crystal  space group  system  method  remark  result
trigonal Ta2C (tantalum hemicarbide)  P-3m1, No. 164  Na solute, chemical-potential range limited by precipitation of the pure elements or by vacancies forming spontaneously, without other compounds as competing phases  RPBE on r2SCAN geometries  the same calculation in r2SCAN missed its lab check  activation energy for Ta-vacancy-mediated diffusion at equilibrium under Ta-rich conditions, referenced to the most stable site 7.77 eV; equilibrium activation energy Q for diffusion via Ta vacancies in the C-rich limit, measured from its lowest-energy site 6.77 eV
TaN  P-62m  dissolved Mg, rich limits set by the pure elements or spontaneous vacancies, ignoring other compounds  PBEsol on r2SCAN geometries  the same calculation in r2SCAN missed its lab check; may not be converged with the cell's size; this route is in doubt  activation energy for Ta-vacancy-mediated diffusion at equilibrium under Ta-rich conditions, referenced to the most stable site 7.43 eV; equilibrium activation energy Q for diffusion via Ta vacancies in the N-rich limit, measured from its lowest-energy site 4.74 eV
Ta2N  P-31m  dissolved Be, rich limits set by the pure elements or spontaneous vacancies, ignoring other compounds  DFT (r2SCAN)  this method missed its lab check  activation energy for Ta-vacancy-mediated diffusion at equilibrium under Ta-rich conditions, referenced to the most stable site 6.88 eV; equilibrium activation energy Q for diffusion via Ta vacancies in the N-rich limit, measured from its lowest-energy site 3.83 eV
TaC  Fm-3m  dissolved Sc, rich limits set by the pure elements or spontaneous vacancies, ignoring other compounds  PBEsol on r2SCAN geometries  the same calculation in r2SCAN missed its lab check; this route is in doubt  activation energy for Ta-vacancy-mediated diffusion at equilibrium under Ta-rich conditions, referenced to the most stable site 9.21 eV; equilibrium activation energy Q for diffusion via Ta vacancies in the C-rich limit, measured from its lowest-energy site 8.78 eV